ZnBeSi2Sb2P2 (C2) by LC-ωPBE => energy of mixing from BeZnSi2P4 and BeZnSi2Sb4 in the I-4 structure 86.69 meV/atom